Relaxed structures from a DFT study of Si substituting for Co at the coincidence interface of Si-terminated CoSi2(111) with Ta-terminated WC-type TaN(0001)

They can include metastable forms and reference structures, such as a clean host or a free molecule. Learned potentials proposed many of the starting structures, and made any amorphous part.

A slab (Co34N36Si71Ta48), relaxed in r2SCAN with the first 45 atoms held:
189
Lattice="9.3964 3.255 0 -7.5171 6.51 0 0 0 37.41" pbc="T T F"
N -0.974 2.744 13.722
N -3.788 3.32 13.722
N 6.529 3.841 13.749
N 0.934 4.908 13.749
N -1.882 5.469 13.722
N -4.71 6.039 13.749
N -0.03 0.044 13.817
N 4.682 1.687 13.768
N 1.865 2.205 13.768
N 3.722 4.386 13.768
N 2.799 7.108 13.817
N -0.016 7.635 13.817
Ta -1.312 1.146 15.223
Ta 0.571 3.227 15.17
Ta -2.215 3.844 15.227
Ta -5.002 4.412 15.223
Ta 5.255 4.995 15.17
Ta -0.329 5.974 15.223
Ta -3.073 6.565 15.17
Ta 1.574 0.55 15.258
Ta 6.261 2.263 15.258
Ta 3.423 2.759 15.314
Ta 2.434 5.465 15.258
Ta 1.544 8.184 15.473
Si -0.207 0.553 17.38
Si 5.188 3.728 17.352
Si 1.702 3.803 17.352
Si 3.328 7.006 17.38
Si -0.368 7.228 17.38
Si -4.138 7.257 17.352
Si -2.215 3.844 17.686
Co -0.345 2.753 17.779
Co 7.234 2.831 17.846
Co -5.937 5.933 17.846
Co -2.204 6.009 17.779
Co 1.456 6.023 17.846
Co 5.302 6.026 17.779
Co 3.423 2.759 18.279
Si 1.526 1.652 18.813
Si -0.294 4.922 18.784
Si 7.155 4.897 18.784
Si -4.108 4.968 18.784
Si 3.413 4.956 18.813
Si -2.187 8.18 18.813
Si 1.544 8.184 18.778
Si -0.021 0.037 4.554
Ta 1.572 0.602 6.489
Ta -1.299 1.152 6.487
Ta 6.272 2.227 6.496
Ta 3.455 2.763 6.508
Ta 0.599 3.273 6.493
Ta -2.244 3.859 6.504
Ta -5.059 4.409 6.494
Ta 5.284 4.956 6.506
Ta 2.47 5.444 6.51
Ta -0.333 5.983 6.509
Ta -3.128 6.576 6.507
Ta 1.538 8.153 6.495
N -0.022 0.046 7.959
N 4.691 1.681 7.977
N 1.866 2.224 7.986
N -0.966 2.768 7.983
N -3.794 3.313 7.973
N 6.545 3.847 7.986
N 3.735 4.387 7.986
N 0.915 4.915 7.977
N -1.9 5.473 7.983
N -4.711 6.015 7.986
N 2.798 7.091 7.991
N -0.027 7.635 7.991
Ta 1.544 0.589 9.406
Ta -1.276 1.131 9.402
Ta 6.245 2.218 9.412
Ta 3.425 2.76 9.413
Ta 0.604 3.299 9.405
Ta -2.217 3.845 9.404
Ta -5.037 4.39 9.409
Ta 5.3 4.931 9.408
Ta 2.482 5.472 9.416
Ta -0.333 6.014 9.413
Ta -3.152 6.56 9.408
Ta 1.544 8.184 9.417
N -0.024 0.042 10.876
N 4.68 1.68 10.869
N 1.861 2.213 10.867
N -0.965 2.754 10.858
N -3.786 3.308 10.86
N 6.555 3.843 10.863
N 3.732 4.386 10.868
N 0.92 4.927 10.865
N -1.896 5.473 10.859
N -4.722 6.018 10.863
N 2.792 7.104 10.881
N -0.016 7.643 10.881
Ta 1.541 0.589 12.329
Ta -1.28 1.123 12.318
Ta 6.245 2.214 12.331
Ta 3.423 2.759 12.332
Ta 0.607 3.297 12.304
Ta -2.215 3.844 12.3
Ta -5.039 4.396 12.32
Ta 5.297 4.929 12.305
Ta 2.484 5.475 12.332
Ta -0.325 6.014 12.321
Ta -3.152 6.562 12.305
Ta 1.544 8.185 12.373
Si -0.339 2.749 20.259
Si 7.189 2.763 20.27
Si -5.972 6.006 20.27
Si -2.203 6.014 20.26
Si 1.538 6.019 20.269
Si 5.298 6.024 20.261
Si 3.424 2.76 20.472
Co -4.086 4.933 21.034
Co -0.336 4.921 21.029
Co 7.177 4.934 21.032
Co 1.545 8.185 21.039
Co 1.509 1.653 21.072
Co 3.423 4.972 21.071
Co -2.18 8.163 21.071
Si -0.362 0.578 21.849
Si -2.214 3.844 21.833
Si 1.537 3.847 21.844
Si 5.309 3.849 21.842
Si -4.093 7.09 21.849
Si -0.311 7.08 21.844
Si 3.427 7.129 21.85
Si 1.547 1.673 23.383
Si -4.091 4.927 23.359
Si -0.332 4.926 23.351
Si 3.426 4.935 23.379
Si 7.182 4.932 23.355
Si -2.206 8.182 23.379
Si 1.544 8.189 23.365
Co -0.339 0.595 24.144
Co -2.211 3.843 24.127
Co 1.546 3.846 24.133
Co 5.306 3.844 24.128
Co -4.086 7.093 24.142
Co -0.329 7.091 24.134
Co 3.422 7.106 24.145
Si -0.333 2.761 24.901
Si 3.426 2.757 24.896
Si 7.183 2.755 24.891
Si -5.974 6.018 24.895
Si -2.21 6.008 24.901
Si 1.548 6.013 24.906
Si 5.303 6.015 24.887
Si -0.333 0.603 26.449
Si -2.219 3.844 26.421
Si 1.552 3.833 26.423
Si 5.306 3.841 26.431
Si -4.074 7.089 26.447
Si -0.322 7.101 26.426
Si 3.414 7.091 26.45
Co -0.338 2.782 27.218
Co 3.427 2.755 27.197
Co 7.186 2.752 27.194
Co -5.97 6.014 27.192
Co -2.182 6.004 27.219
Co 1.533 5.991 27.221
Co 5.307 6.013 27.192
Si 1.545 1.664 27.968
Si -4.093 4.934 27.961
Si -0.328 4.924 27.987
Si 3.439 4.924 27.97
Si 7.182 4.915 27.963
Si -2.215 8.188 27.969
Si 1.558 8.18 27.966
Si 3.439 2.747 29.489
Si -0.342 2.801 29.502
Si 7.19 2.766 29.488
Si -5.966 6.011 29.495
Si -2.165 6.005 29.5
Si 1.52 5.976 29.503
Si 5.295 6.005 29.488
Co 1.487 1.689 30.262
Co 3.404 4.941 30.266
Co 7.213 4.938 30.256
Co -4.037 4.969 30.255
Co 1.565 8.115 30.26
Co -2.209 8.15 30.264
Si -0.34 0.512 30.894
Si -2.313 3.781 30.911
Si 1.655 3.775 30.92
Si 5.308 3.84 30.903
Si -4.147 7.141 30.897
Si 3.499 7.126 30.895
Si -0.326 7.218 30.92

A slab (Co34N36Si71Ta48), relaxed in r2SCAN with the first 45 atoms held:
189
Lattice="9.3964 3.255 0 -7.5171 6.51 0 0 0 37.41" pbc="T T F"
N -0.974 2.744 13.722
N -3.788 3.32 13.722
N 6.529 3.841 13.749
N 0.934 4.908 13.749
N -1.882 5.469 13.722
N -4.71 6.039 13.749
N -0.03 0.044 13.817
N 4.682 1.687 13.768
N 1.865 2.205 13.768
N 3.722 4.386 13.768
N 2.799 7.108 13.817
N -0.016 7.635 13.817
Ta -1.312 1.146 15.223
Ta 0.571 3.227 15.17
Ta -2.215 3.844 15.227
Ta -5.002 4.412 15.223
Ta 5.255 4.995 15.17
Ta -0.329 5.974 15.223
Ta -3.073 6.565 15.17
Ta 1.574 0.55 15.258
Ta 6.261 2.263 15.258
Ta 3.423 2.759 15.314
Ta 2.434 5.465 15.258
Ta 1.544 8.184 15.473
Si -0.207 0.553 17.38
Si 5.188 3.728 17.352
Si 1.702 3.803 17.352
Si 3.328 7.006 17.38
Si -0.368 7.228 17.38
Si -4.138 7.257 17.352
Si -2.215 3.844 17.686
Co -0.345 2.753 17.779
Co 7.234 2.831 17.846
Co -5.937 5.933 17.846
Co -2.204 6.009 17.779
Co 1.456 6.023 17.846
Co 5.302 6.026 17.779
Co 3.423 2.759 18.279
Si 1.526 1.652 18.813
Si -0.294 4.922 18.784
Si 7.155 4.897 18.784
Si -4.108 4.968 18.784
Si 3.413 4.956 18.813
Si -2.187 8.18 18.813
Si 1.544 8.184 18.778
Si -0.96 2.753 4.55
Ta 1.519 0.611 6.497
Ta 6.245 2.184 6.511
Ta 3.45 2.778 6.508
Ta 0.634 3.314 6.486
Ta -2.239 3.866 6.483
Ta -5.053 4.414 6.509
Ta 8.115 4.355 6.489
Ta 5.332 4.94 6.493
Ta 2.516 5.476 6.51
Ta -0.341 5.986 6.495
Ta -3.185 6.572 6.507
Ta 1.53 8.155 6.516
N -0.02 0.034 7.992
N 4.676 1.676 7.987
N 1.868 2.215 7.986
N -0.962 2.759 7.952
N -3.793 3.306 7.983
N 6.549 3.834 7.987
N 3.75 4.392 7.977
N 0.926 4.939 7.987
N -1.905 5.483 7.983
N -4.733 6.026 7.977
N 2.795 7.101 7.991
N -0.023 7.628 7.982
Ta 1.541 0.591 9.412
Ta -1.275 1.129 9.403
Ta 6.243 2.215 9.416
Ta 3.425 2.761 9.413
Ta 0.606 3.302 9.398
Ta -2.216 3.845 9.394
Ta -5.037 4.39 9.413
Ta 5.303 4.931 9.405
Ta 2.485 5.473 9.416
Ta -0.334 6.013 9.409
Ta -3.156 6.559 9.408
Ta 1.543 8.183 9.427
N -0.025 0.041 10.881
N 4.677 1.679 10.868
N 1.86 2.215 10.867
N -0.964 2.755 10.853
N -3.783 3.307 10.858
N 6.555 3.842 10.863
N 3.734 4.387 10.869
N 0.921 4.929 10.863
N -1.897 5.472 10.858
N -4.724 6.019 10.866
N 2.793 7.104 10.882
N -0.017 7.641 10.883
Ta 1.54 0.589 12.331
Ta -1.28 1.123 12.318
Ta 6.244 2.214 12.332
Ta 3.423 2.76 12.332
Ta 0.607 3.297 12.302
Ta -2.215 3.844 12.297
Ta -5.038 4.396 12.321
Ta 5.298 4.929 12.305
Ta 2.485 5.475 12.332
Ta -0.325 6.014 12.321
Ta -3.152 6.562 12.305
Ta 1.544 8.184 12.376
Si -0.339 2.75 20.259
Si 7.189 2.763 20.269
Si -5.971 6.006 20.269
Si -2.203 6.014 20.259
Si 1.538 6.019 20.268
Si 5.298 6.024 20.26
Si 3.424 2.76 20.471
Co -4.086 4.933 21.032
Co -0.336 4.921 21.028
Co 7.178 4.934 21.031
Co 1.545 8.185 21.038
Co 1.509 1.653 21.071
Co 3.423 4.972 21.07
Co -2.179 8.163 21.069
Si -0.361 0.578 21.847
Si -2.214 3.844 21.831
Si 1.537 3.847 21.842
Si 5.309 3.849 21.84
Si -4.092 7.091 21.847
Si -0.311 7.08 21.842
Si 3.428 7.129 21.848
Si -0.332 4.927 23.349
Si 1.548 1.673 23.381
Si -4.09 4.928 23.357
Si 3.427 4.935 23.377
Si 7.182 4.932 23.352
Si -2.205 8.182 23.377
Si 1.544 8.189 23.363
Co -0.339 0.595 24.14
Co -2.211 3.843 24.123
Co 1.547 3.847 24.13
Co 5.307 3.844 24.125
Co -4.086 7.094 24.139
Co -0.328 7.091 24.131
Co 3.422 7.106 24.142
Si -0.333 2.761 24.897
Si 3.426 2.757 24.892
Si 7.183 2.756 24.887
Si -5.973 6.018 24.891
Si -2.21 6.008 24.897
Si 1.548 6.013 24.902
Si 5.304 6.015 24.883
Si -0.332 0.603 26.445
Si -2.218 3.844 26.418
Si 1.553 3.833 26.419
Si 5.307 3.841 26.428
Si -4.073 7.09 26.443
Si -0.321 7.101 26.422
Si 3.414 7.091 26.446
Co -0.337 2.782 27.212
Co 3.427 2.756 27.193
Co 7.187 2.753 27.189
Co -5.969 6.014 27.187
Co -2.181 6.005 27.214
Co 1.534 5.992 27.216
Co 5.308 6.013 27.187
Si 1.546 1.664 27.964
Si -4.093 4.935 27.957
Si -0.327 4.925 27.982
Si 3.439 4.924 27.966
Si 7.183 4.916 27.959
Si -2.215 8.188 27.964
Si 1.559 8.18 27.962
Si 3.44 2.748 29.484
Si -0.341 2.802 29.498
Si 7.191 2.767 29.484
Si -5.966 6.011 29.49
Si -2.164 6.005 29.495
Si 1.521 5.976 29.498
Si 5.296 6.006 29.483
Co 1.487 1.689 30.257
Co 3.405 4.942 30.261
Co 7.214 4.938 30.252
Co -4.036 4.97 30.25
Co 1.566 8.116 30.255
Co -2.208 8.151 30.259
Si -0.339 0.512 30.89
Si -2.314 3.78 30.908
Si 1.658 3.775 30.916
Si 5.309 3.841 30.898
Si -4.146 7.141 30.892
Si 3.5 7.127 30.891
Si -0.325 7.22 30.916
